Simulation summary

* gallium nitride GaN, complex formed by S replacing N and a N vacancy defect (SN–VN), charge +1, spin 1/2, about C1 symmetry, nucleus: Ga with 4 N at 1.94 to 1.95 Å, 5.46 Å from the atom with the most spin: PBEsol on HSE06 geometries (remark: the isotropic part lacks core polarization) gallium-69 contact hyperfine constant 58.6 MHz, Ga-69 dipolar hyperfine constant A_dip (A∥ = A_iso + 2A_dip) 1.93 MHz